Calculated properties

baddeleyite-type hafnium(IV) oxide, neutral H interstitial defect, in the oxygen-rich limit, using a cell of 24 atoms | SevenNet-0+D3(BJ) (machine-learned potential) | energy of formation 1.49 eV
SnGeSb2Te5 (Cm), (010)-oriented surface, slab thickness = 12.4 Å | r²SCAN | IP 4.63 eV
1T-platinum(IV) selenide, substitutional Cl impurity at the Se site, site fraction 1/18 | rev-vdW-DF2 (remark: doubtful: it includes the strain energy of another functional's geometry) | substitution energy E_sub 0.17 eV
PdAg3 (I4/mmm), (100)-oriented surface, slab thickness = 4.1 Å | GGA-PBEsol (remark: doubtful) | density of states N(E) averaged over approximately E_F ± 0.2 eV 0.441 states/eV per atom
hafnium triselenide, freestanding sheet | GGA-PBEsol | ΔE_f -1.02 eV atom⁻¹
PtPdAuIn (Pmm2), (110)-oriented surface, slab thickness = 7.1 Å | GGA-PBEsol (remark: doubtful: it includes the strain energy of another functional's geometry) | surface energy γ 1.17 J m⁻²
HfTaNbC3 (I4mm), neutral Ta-on-Hf antisite defect, 30 atoms per supercell, pure elements as reference | r²SCAN | energy of formation 0.69 eV
rock salt zirconium(III) nitride (Fm-3m), (110)-oriented surface, slab thickness = 9.6 Å | SevenNet-0 (machine-learned potential) | surface energy γ 2.06 J m⁻²
MnCoSi (Pnma), (100) surface, 5.6 Å film | BLYP | workfunction 3.30 eV
PdSeS (Pca21), (100)-oriented surface, slab thickness = 11.5 Å | HSE (remark: doubtful: the run may have ended in a false, metastable or unconverged electronic or spin state) | workfunction 4.88 eV
NaCrSe2 (R-3m), substitutional Pt impurity at the Cr site, doped with 14.3% platinum | GGA-PBEsol (remark: doubtful: the moment doesn't fit the electron count, so bands are partly filled on this k-mesh) | net magnetic moment of the simulation cell (spin only) 17.96 Bohr magnetons | maximum local spin moment 2.797 Bohr magnetons
Ta3Nb3CN5 (Pm) | r²SCAN | mean interatomic distance between nitrogen and its 5 nearest neighbouring atoms 2.150 angstrom | mean interatomic distance between carbon and its 5 nearest neighbouring atoms 2.159 angstrom